With HSE06, we obtain for LuAgSe2 (I4_1md, tetragonal) a calculated direct gap Eg^dir of 2.74 eV.
Calculations on GaSn2Cl5 (I4/mcm, tetragonal) with r²SCAN+rVV10 yield a magnetization M of 0.00 μB/atom.
Calculations on CaCeO3 (Pnma) with r2SCAN yield a formation energy per atom of -3.43 eV per atom.
With r²SCAN+rVV10, we obtain for BaCaHgAs2 (I-4m2, tetragonal) a theoretical density of 6.28 g/cc, an E_coh of 3.27 eV per atom and a total DOS at the Fermi energy of 0.003 per eV per atom.
Calculations on PtSnS (Pmn2_1, orthorhombic) with PBE yield a formation energy with respect to competing phases of 17 meV/atom and a total DOS at the Fermi energy of 0.024 per eV per atom.
Calculations on TiMnBe (Imma, orthorhombic) with r2SCAN yield a mean atomic volume of 12.6 Å³/atom.
Calculations on BaSr3NiO5 (R3m, rhombohedral) with r²SCAN+U yield a theoretical density of 5.63 g/cc.
Calculations on KCuVS3 (Cmcm, orthorhombic) with r2SCAN yield a formation energy per atom of -1.01 eV per atom.